r2SCAN-L gives Ga2BiSbSe4Te2 (Cm) (remark: doubtful: it includes the strain energy of another functional's geometry) an E_f of -0.32 eV atom⁻¹.
DFT-HSE06 gives BaAl₂Se₄ (#40) a theoretical minimum direct energy gap of 3.565 eV.
HLE17 predicts that Na₂PdO₂ (#36) (remark: doubtful) has an effective mass of electrons of 1.92 m0.
DFT-PBEsol gives TaWMo4 (Cmmm) (-2% biaxial strain in the (010) plane) a lowest zone-center optical phonon frequency (negative if imaginary) of 143.6 cm⁻¹.
v2-sregTM gives SnGe (#8) a theoretical electronic band gap of 0.00 eV.
DFT-PBEsol predicts that TaWRu4Rh2 (P4/mmm) has an average volume per atom of 14.1 Å3/atom.
DFT-HSE06 predicts that Ba₂CuAgO₃ (#8) (remark: doubtful: it includes the strain energy of another functional's geometry) has an alloy formation enthalpy from the C2/m parent compounds Ba₂Cu₂O₃ and Ba₂Ag₂O₃ of 7.211 meV atom⁻¹.
WC predicts that CaCu₂O₃ (#59) (remark: doubtful: it includes the strain energy of another functional's geometry) has an E_f of -1.38 eV atom⁻¹.
DFT-PBEsol predicts that Pt3Al (Pm-3m) (-2.4% biaxial strain in the (001) plane) (remark: without LO-TO splitting) has a highest Γ-point phonon frequency of 244 cm⁻¹.
rSCAN predicts that Mg₂Hg₄Se₅S (#8) has a theoretical electronic band gap of 0.51 eV.
SevenNet-0 (machine-learned potential) predicts that SrPtGe₃ (#107) has an E_f of -0.64 eV atom⁻¹.
DFT-HSE06 gives NbAl₃ (#123) a theoretical electronic band gap of 0.00 eV. When NbAl3 (tI8 (Al3Ti type), I4/mmm) is measured, the band gap is 0 eV (a metal, no gap).
BLYP+U+SOC predicts that NiZrF₆ (#225) (-1.5% biaxial strain in the (001) plane) has a highest spin moment of any atom of 1.858 μB and a maximum on-site orbital magnetic moment (absolute value) of 0.165 μB.
DFT-PBEsol predicts that ZnCdHgSe2Te (Cm) has an E_f of -0.40 eV atom⁻¹.
DFT-r2SCAN gives Cs₂TiSe₃ (#63) (-2% biaxial strain in the (010) plane) (remark: without LO-TO splitting) a highest Γ-point phonon frequency of 352 cm⁻¹.
DFT-HSE06 predicts that ZrPtGe (#216) has an effective mass of electrons of 0.92 m0.
PBEsol on HSE06 bands + spin-orbit coupling predicts that NaLiMgTe₂ (#156) has a 300 K electron mobility averaged over x, y and z of 186.5 cm2/V·s, an in-plane (basal) electron mobility at room temperature of 200.9 cm2/V·s, a μe,∥c (300 K) of 157.8 cm2/V·s, a p-type carrier mobility at room temperature (orientational average) of 16.03 cm2/V·s, a basal-plane hole mobility at room temperature of 21.87 cm2/V·s and a c-axis μp at room temperature of 4.368 cm2/V·s.
DFT-r2SCAN gives PbPtS₃Se (#12) (on the lattice of SnPtS3Se) an average nearest-neighbor distance of 2.451 Å and an avg. NN distance at the Pb site (6 neighbors) of 2.662 Å.
SevenNet-0 (machine-learned potential) gives Pb6CdSe7 (I4/mmm) (remark: without LO-TO splitting) a highest Γ-point phonon frequency of 162 cm⁻¹.
DFT-HSE06 gives NbRh₂Al (#225) a theoretical electronic band gap of 0.00 eV.
PET-OMat-S (machine-learned potential) gives MgRh₂ (#227) a lowest zone-center optical phonon frequency (negative if imaginary) of 38.11 cm⁻¹.
optB88-vdW predicts that LaPt₅Al₂ (#139) has an E_f of -1.04 eV atom⁻¹.
PBEsol+D3 predicts that Zn₄SeSPo₂ (#82) (+3% uniaxial strain along [110]) has an average volume per atom of 25.4 Å3/atom.
DFT-HSE06 gives SrMgInAl₂ (#44) a theoretical electronic band gap of 0.00 eV.
DFT-PBEsol gives Ca₄GaSn (#123) an E_f of -0.41 eV atom⁻¹.
DFT-r2SCAN predicts that CsRbH4N2 (Pm) (+1.5% biaxial strain in the (001) plane) has a ΔE vs. the undeformed cell of 0.503 meV atom⁻¹ and an average in-plane stress (σxx + σyy)/2 (tensile > 0) of 0.316 GPa.
DFT (LDA) gives InAl₅Sb₆ (#21) (remark: doubtful: it includes the strain energy of another functional's geometry) an E_f of -0.13 eV atom⁻¹.
B1WC predicts that MgCdZn₂S₄ (#160) (-1.2% uniaxial strain along [11-20]) has a theoretical electronic band gap of 2.63 eV.
r2SCAN+D3(BJ)-ATM gives CsAcTeSe (#160) an E_f of -1.93 eV atom⁻¹.
DFT-r2SCAN gives Sr₂Ag₂AsPO₈ (#38) a highest phonon frequency at q = 0 for the cell used in the calculation of 1018 cm⁻¹ and an alloy formation enthalpy from the Cmcm parent compounds SrAgAsO₄ and SrAgPO₄ of 3.475 meV atom⁻¹.
PBE0-1/3 predicts that Cs₅H₃F₂ (#12) (+2.4% biaxial strain in the (001) plane) has a theoretical minimum direct energy gap of 5.178 eV.
DFT-r2SCAN gives Fr₂AgBiBr₅Cl (#107) an effective mass of electrons of 0.31 m0.